Simulation summary

An O atom (in C4H10AlO; bonded to C and Al, and to Al of the surface) of the adsorbed product of the step O-H* + AlMe2(OiPr) → O-AlMe(OiPr)* + CH4 on chlorinated α-phase Al2O3(0001) bearing 5.1 terminal chlorine (Cl) and 5.1 bridging OH groups per nm² (θ = 0.73 nm⁻²) was studied in r2SCAN+rVV10 (remark: the product may have lower forms), where its d_O-C equals 1.47 Å, its d_O-Al equals 1.85 Å, its bond length between adsorbate O and surface Al equals 1.85 Å and its height along the surface normal, measured from the adsorbate-free slab's topmost heavy atom equals -0.6 Å.

An O atom (bonded to C, and to Hf of the surface) of intact adsorbed acetone on bare m-HfO2(-111) surface (θ = 0.76 nm⁻²) was studied in r2SCAN+rVV10 (remark: a bond of the surface opens), where its d_O-C equals 1.37 Å, its bond length between adsorbate O and surface Hf equals 1.97 Å and its height along the surface normal, measured from the adsorbate-free slab's topmost heavy atom equals 0.6 Å.

An O atom (in C10H10O3Sc; bonded to C and O; accepting an H bond from O; one of 2 alike) of the adsorbed product of the step O-Sc(C5H5)2* + O3 → O-Sc(C5H5)(C5H5O3)* (earlier: ScCp3 binds at O-H and loses Cp as CpH) on α-cristobalite SiO2(101) with 4.9 single silanols per nm² (coverage 0.61 per nm²) was studied in r2SCAN+rVV10 (remark: the product may have lower forms), where its d_O-C equals 1.47 Å, its bond distance R(O–O) equals 1.47 Å, its r(H···A) as hydrogen-bond acceptor from O–H equals 1.81 Å and its height along the surface normal, measured from the adsorbate-free slab's topmost heavy atom equals 1.7 Å.

An O atom (in CO; bonded to C) of the adsorbed product of the step CoCp(CO)2 → Co(C5H5)(CO)* + CO* on pristine nickel (111) substrate (θ = 1.20 nm⁻²) was studied in r2SCAN+rVV10 (remark: the product may have lower forms), where its d_O-C equals 1.18 Å and its height along the surface normal, measured from the adsorbate-free slab's topmost heavy atom equals 2.6 Å.